Calculations on an Al_i center in Al2Ti in Cmmm, #65 (with the a axis shorter than b) with RPBE + transition-state theory with r2SCAN vibrations (remark: the same calculation in r2SCAN missed its lab check on diffusion in compounds; the barrier is too low for transition-state theory) yield a log10 of the defect diffusion coefficient along the a axis in cm²/s at 300 °C of -2.4.

With RPBE + transition-state theory with r2SCAN vibrations, we obtain for an Al_i center in Al3Ta in I4/mmm, #139 (D022 structure) (remark: the same calculation in r2SCAN missed its lab check on diffusion in compounds) a log10(D_defect,c / cm² s⁻¹) at 300 °C of -14.9.

Calculations on Al_Cu–V_Cu defect complex in AlCu3 in Pmmn, #59 (with the a axis shorter than b) with PBEsol + transition-state theory with r2SCAN vibrations (remark: the same calculation in r2SCAN missed its lab check on diffusion in compounds; a lower path may exist) yield a log10 of the defect diffusion coefficient along the a axis in cm²/s at 300 °C of -10.4.

Calculations on the W vacancy on bcc W(111) (ideal cut) with PBEsol + transition-state theory with r2SCAN vibrations (remark: the same calculation in r2SCAN missed its lab check on pure metals' adatoms; this ideal face wouldn't be stable in equilibrium) yield a log10 D of the defect itself, not weighted by its concentration, in cm²/s at 300 °C of -18.9, a log₁₀(δD_s / cm³ s⁻¹) at 100 °C of -47.0, a log₁₀(δD_s / cm³ s⁻¹) at 300 °C of -33.7 and a log₁₀(δD_s / cm³ s⁻¹) at 400 °C of -30.0.

With RPBE + transition-state theory with r2SCAN vibrations, we obtain for the Ti adatom on Si/Ti-terminated C49 TiSi2(001) (ideal cut) (remark: the same calculation in r2SCAN missed its lab check on pure metals' adatoms; its lowest form is Ti on Si's site plus Si adatom; a lower path may exist; uses lower magnetic states in which it wasn't relaxed; this ideal face wouldn't be stable in equilibrium) a log10 of the defect diffusion coefficient in cm²/s at 300 °C perpendicular to [100] of -23.0, a decimal logarithm of the thickness-weighted surface mass diffusivity δD in cm³/s at 100 °C, across [100], in the stoichiometric crystal of -61.9, a decimal logarithm of the thickness-weighted surface mass diffusivity δD in cm³/s at 300 °C, across [100], in the stoichiometric crystal of -42.7 and a decimal logarithm of the thickness-weighted surface mass diffusivity δD in cm³/s at 400 °C, across [100], in the stoichiometric crystal of -37.4.

With PBEsol + transition-state theory with r2SCAN vibrations, we obtain for atomic Zr adsorbed on the Si-terminated (010) facet of ZrSi (structure type CrB) (ideal cut, lowest-energy termination) (remark: the same calculation in r2SCAN missed its lab check on pure metals' adatoms; uses lower magnetic states in which it wasn't relaxed) a base-10 logarithm of the defect diffusion coefficient (cm²/s) parallel to [001] at 300 °C of -6.8, a log10 surface mass diffusivity δD [cm³/s], stoichiometric crystal, [001] direction, 100 °C of -52.5, a log10 surface mass diffusivity δD [cm³/s], stoichiometric crystal, [001] direction, 300 °C of -37.4 and a log10 surface mass diffusivity δD [cm³/s], stoichiometric crystal, [001] direction, 400 °C of -33.2.

Calculations on interstitial Re in Re2Al in I4/mmm with RPBE + transition-state theory with r2SCAN vibrations (remark: the same calculation in r2SCAN missed its lab check on diffusion in compounds; a lower path may exist) yield a log10 D_defect (cm²/s) at 300 °C, in-plane (⊥ c) of -8.5.

Calculations on a V_Au center in AlAu in P21/m, #11 (cell with β = 92°) with PBEsol + transition-state theory with r2SCAN vibrations (remark: the same calculation in r2SCAN missed its lab check on diffusion in compounds; a lower path may exist; the path runs obliquely to this direction) yield a log10 of the defect's own diffusion coefficient in cm²/s at 300 °C across (100) of -12.7.

Calculations on a Hf_i center in HfSi2 in Cmcm, #63 with r2SCAN + transition-state theory with r2SCAN vibrations (remark: this method missed its lab check on diffusion in compounds; its lowest form is Hf on Si's site plus Si interstitial; a lower path may exist) yield a base-10 logarithm of the b-axis defect diffusivity in cm²/s at 300 °C of -36.9.

With r2SCAN + transition-state theory with r2SCAN vibrations, we obtain for an adsorbed Pt atom on the Si termination of I4/mmm Pt2Si(110) (ideal cut, lowest-energy termination) (remark: this method missed its lab check on pure metals' adatoms) a log10 of the defect diffusion coefficient in cm²/s at 300 °C perpendicular to [-110] of -6.2, a decimal logarithm of the thickness-weighted surface mass diffusivity δD in cm³/s at 100 °C, across [-110], in the stoichiometric crystal of -24.4, a decimal logarithm of the thickness-weighted surface mass diffusivity δD in cm³/s at 300 °C, across [-110], in the stoichiometric crystal of -19.4 and a decimal logarithm of the thickness-weighted surface mass diffusivity δD in cm³/s at 400 °C, across [-110], in the stoichiometric crystal of -18.0.

Calculations on the Ni vacancy on Ni/Si-terminated δ-Ni2Si(101) (ideal cut, lowest-energy termination) with PBEsol + transition-state theory with r2SCAN vibrations (remark: the same calculation in r2SCAN missed its lab check on pure metals' adatoms) yield a base-10 logarithm of the defect diffusion coefficient (cm²/s) parallel to [010] at 300 °C of -7.9, a log10 surface mass diffusivity δD [cm³/s], stoichiometric crystal, [010] direction, 100 °C of -24.8, a log10 surface mass diffusivity δD [cm³/s], stoichiometric crystal, [010] direction, 300 °C of -19.6 and a log10 surface mass diffusivity δD [cm³/s], stoichiometric crystal, [010] direction, 400 °C of -18.2.

Calculations on the Al atom adsorbed on the Al-terminated (11-1) surface of CuAl (space group C2/m) (top atoms shifted to the lowest form found in the cut's own cell, cell with β = 125°) with PBEsol + transition-state theory with r2SCAN vibrations (remark: the same calculation in r2SCAN missed its lab check on pure metals' adatoms; its lowest form is Al vacancy plus 2 × Al adatom; a lower form of the defect may exist; this form of the face wouldn't be stable in equilibrium; the path runs obliquely to this direction) yield a base-10 logarithm of the defect diffusion coefficient (cm²/s) parallel to [1-10] at 300 °C of -8.7.

With RPBE + transition-state theory with r2SCAN vibrations, we obtain for V_RuV_Si in Ru2Si in Pnma, #62 (remark: the same calculation in r2SCAN missed its lab check on diffusion in compounds; its lowest form is 2 × Ru vacancy plus Ru on Si's site; a lower path may exist) a log10(D_defect,c / cm² s⁻¹) at 300 °C of -17.7.

Calculations on atomic Si adsorbed on the Y-terminated (010) facet of YSi (structure type CrB) (ideal cut, lowest-energy termination) with RPBE + transition-state theory with r2SCAN vibrations (remark: the same calculation in r2SCAN missed its lab check on pure metals' adatoms; this ideal face wouldn't be stable in equilibrium) yield a base-10 logarithm of the defect diffusion coefficient (cm²/s) parallel to [001] at 300 °C of -13.2.

Calculations on a single silicon adatom on the silicon-terminated (211) face of CuAl2-structured Ta2Si (ideal cut) with PBEsol + transition-state theory with r2SCAN vibrations (remark: the same calculation in r2SCAN missed its lab check on pure metals' adatoms; another, rearranged cut of this plane is lower; this ideal face wouldn't be stable in equilibrium) yield a log10 of the defect diffusion coefficient in cm²/s at 300 °C perpendicular to [-111] of -17.5.

With r2SCAN + transition-state theory with r2SCAN vibrations, we obtain for the Zr vacancy on Si-terminated C49 ZrSi2(021) (ideal cut) (remark: this method missed its lab check on pure metals' adatoms; its lowest form is Si vacancy plus Si on Zr's site; a lower path may exist; a lower form of the defect may exist; another, rearranged cut of this plane is lower; this ideal face wouldn't be stable in equilibrium; an unusually large prefactor, for which the harmonic approximation is untested) a log10 of the defect diffusion coefficient in cm²/s at 300 °C perpendicular to [100] of -37.6, a decimal logarithm of the thickness-weighted surface mass diffusivity δD in cm³/s at 100 °C, across [100], in the stoichiometric crystal of -76.2, a decimal logarithm of the thickness-weighted surface mass diffusivity δD in cm³/s at 300 °C, across [100], in the stoichiometric crystal of -52.4 and a decimal logarithm of the thickness-weighted surface mass diffusivity δD in cm³/s at 400 °C, across [100], in the stoichiometric crystal of -45.8.